DFT results

Within DFT (PBE), the (0 0 1) orthorhombic MnP surface (5.8-Å-thick slab) is found to have a total magnetic moment per atom of 1.03 μ_B/atom. Within DFT (r2SCAN), the (1 1 0) CoPtAl₂ surface (space group P4/mmm) (8.5-Å-thick slab) is found to have a total magnetic moment per atom of 0.20 μ_B/atom.